Calculated properties

Compound & System & Method & Remark & Result \\
\hline
V_O near the a-SiO$_2$/a-InGaZnO$_4$ interface, model 2 & at a depth of 5.7 Å in amorphous SiO$_2$ from interface 1, 2-fold coordinated by Si & TASK & one site in one model; one charge is only metastable; the same calculation in HSE06 missed its lab check & Fermi level above the amorphous InGaZnO$_4$ VBM at which charge states +1 and 0 have equal formation energy -0.20 eV \\
Cu_Ga-H complex near the a-Al$_2$O$_3$/a-InGaZnO$_4$ interface & z = 1.9 Å into amorphous InGaZnO$_4$, with z = 0 at interface 1 & HSE06 & one site in one model; a metastable level; includes a wider rearrangement of the stack; its depth differs with its charge; this method missed its lab check & Fermi level above the amorphous InGaZnO$_4$ VBM at which charge states +3 and +2 have equal formation energy 1.04 eV \\
interstitial H near the interface of amorphous HfO2 on amorphous InGaZnO4 & 0.3 Å into the amorphous HfO2 from interface 1, bonded to 1 O at charge +1, bonded to 1 In + 1 Zn at charge -1 & r2SCAN & one site in one model; one charge is only metastable; the same calculation in HSE06 missed its lab check & Fermi level above the amorphous InGaZnO$_4$ VBM at which charge states +1 and 0 have equal formation energy 5.10 eV \\